## the gas-phase dissociative electron attachment e⁻ + SiH(OSiH3) → SiH + SiH3O⁻
r²SCAN-D4//ωB97X-D3(BJ) results
remark: not checked against measurements
thermochemical threshold energy at 0 K: 1.95 eV

## gas-phase dissociative ionization e⁻ + NsBu2 → CH3CHNCH(CH3)CH2CH3 + C2H5⁺ + 2 e⁻, parent molecule: di-sec-butylaminyl radical
B2GP-PLYP-D3(BJ)//ωB97X-D3(BJ) results
remark: not checked against measurements
thermochemical threshold energy at 0 K: 8.75 eV

## gas-phase ion-pair formation e⁻ + SiI(NMe2)3 → Si(NMe2)3⁺ + I⁻ + e⁻
PBE0-D3(BJ)//ωB97X-D3(BJ) results
remark: not checked against measurements
thermochemical threshold energy at 0 K: 5.57 eV

## neutral loss of OH on electron ionization of gaseous SiCl(OH)2 (products: SiCl(OH)⁺ + OH + 2 e⁻)
PBE0-D3(BJ)//ωB97X-D3(BJ) results
remark: not checked against measurements
thermochemical threshold energy at 0 K: 12.74 eV

## fragmentation of gaseous La(OH) into La⁻ and OH upon electron attachment
r²SCAN-D4//ωB97X-D3(BJ) results
remark: not checked against measurements; an atom's spin-orbit lowering may be too small
thermochemical threshold energy at 0 K: 4.78 eV

## reaction SiCl3Br(g) + e⁻ → SiCl2Br⁺(g) + Cl⁻(g) + e⁻
PBE0-D3(BJ)//ωB97X-D3(BJ) results
remark: not checked against measurements
thermochemical threshold energy at 0 K: 8.83 eV

## reaction SnCl2(OH)(g) + e⁻ → SnCl(OH)⁺(g) + Cl⁻(g) + e⁻
ωB97M-V//ωB97X-D3(BJ) results
remark: not checked against measurements
thermochemical threshold energy at 0 K: 7.96 eV

## gas-phase dissociative ionization e⁻ + AlMe2Cl → AlMeCl⁺ + CH3 + 2 e⁻
B2GP-PLYP-D3(BJ)//ωB97X-D3(BJ) results
remark: not checked against measurements
thermochemical threshold energy at 0 K: 10.37 eV

## gas-phase ion-pair formation e⁻ + HfMe(NMe2)2 → Hf(NMe2)2⁺ + CH3⁻ + e⁻
PBE0-D3(BJ)//ωB97X-D3(BJ) results
remark: not checked against measurements
thermochemical threshold energy at 0 K: 8.74 eV

## Cl-loss channel forming SiHFI⁻ in DEA to gaseous SiHFClI
r²SCAN-D4//ωB97X-D3(BJ) results
remark: not checked against measurements
thermochemical threshold energy at 0 K: 2.45 eV

## gas-phase dissociative ionization e⁻ + BMe2(iPr) → BMe(iPr)⁺ + CH3 + 2 e⁻
CCSD(T)//ωB97X-D3(BJ) results
remark: not checked against measurements
thermochemical threshold energy at 0 K: 10.31 eV

## F-loss channel forming TiCl⁻ in DEA to gaseous TiFCl
ωB97M-V//ωB97X-D3(BJ) results
remark: not checked against measurements
thermochemical threshold energy at 0 K: 5.22 eV

## gas-phase dissociative electron attachment e⁻ + Rh(acac)(C2H4)2 → Rh(acac)(C2H4)⁻ + C2H4, acac: acetylacetonato
ωB97M-V//ωB97X-D3(BJ) results
remark: not checked against measurements
thermochemical threshold energy at 0 K: 0.58 eV

## gas-phase ion-pair formation e⁻ + SnH3(NMe2) → SnH2(NMe2)⁺ + H⁻ + e⁻
PBE0-D3(BJ)//ωB97X-D3(BJ) results
remark: not checked against measurements
thermochemical threshold energy at 0 K: 8.92 eV

## gas-phase dissociative electron attachment e⁻ + TaMeCl3 → TaCl3⁻ + CH3
B2GP-PLYP-D3(BJ)//ωB97X-D3(BJ) results
remark: not checked against measurements; a ground state's spin is unsure
thermochemical threshold energy at 0 K: 1.60 eV

## the gas-phase dissociative ionization e⁻ + PH(OMe) → P(OMe) + H⁺ + 2 e⁻
CCSD(T)//ωB97X-D3(BJ) results
remark: not checked against measurements
thermochemical threshold energy at 0 K: 16.71 eV

## gas-phase ion-pair formation e⁻ + InMe3(py) → InMe2(py)⁺ + CH3⁻ + e⁻, py: pyridine
B2GP-PLYP-D3(BJ)//ωB97X-D3(BJ) results
remark: not checked against measurements
thermochemical threshold energy at 0 K: 7.48 eV

## dissociative attachment process e + W(O)H → H⁻ + WO in the gas phase
ωB97M-V//ωB97X-D3(BJ) results
remark: not checked against measurements; a ground state's spin is unsure
thermochemical threshold energy at 0 K: 1.90 eV

## gas-phase ion-pair formation e⁻ + SbEtCl2 → SbCl2⁻ + C2H5⁺ + e⁻
r²SCAN-D4//ωB97X-D3(BJ) results
remark: not checked against measurements; a ground state's spin is unsure
thermochemical threshold energy at 0 K: 8.72 eV

## gas-phase dissociative electron attachment e⁻ + tBuNHNH2 → (CH3)2CNHNH2⁻ (as loosely held pieces) + CH3, parent molecule: tert-butylhydrazine
B2GP-PLYP-D3(BJ)//ωB97X-D3(BJ) results
remark: not checked against measurements
thermochemical threshold energy at 0 K: 1.81 eV

## reaction BH(OH2)(g) + e⁻ → B(OH2)⁺(g) + H⁻(g) + e⁻
B2GP-PLYP-D3(BJ)//ωB97X-D3(BJ) results
remark: not checked against measurements; a structure keeps a stray imaginary mode; the neutral has a lower form
thermochemical threshold energy at 0 K: 9.29 eV

## the gas-phase dissociative electron attachment e⁻ + RuCp(CO) → RuCp⁻ + CO
CCSD(T)//ωB97X-D3(BJ) results
remark: not checked against measurements; some of this molecule's thresholds have a large triples correction; a ground state's spin is unsure
thermochemical threshold energy at 0 K: 1.79 eV

## the gas-phase dissociative ionization e⁻ + InCl3(PH3) → InCl3⁺ + PH3 + 2 e⁻
CCSD(T)//ωB97X-D3(BJ) results
remark: not checked against measurements
thermochemical threshold energy at 0 K: 11.80 eV

## the gas-phase ion-pair formation e⁻ + c-C6H12 → C6H11⁺ (SMILES [CH]1CCCCC1) + H⁻ + e⁻, parent molecule: cyclohexane
CCSD(T)//ωB97X-D3(BJ) results
remark: not checked against measurements
thermochemical threshold energy at 0 K: 10.58 eV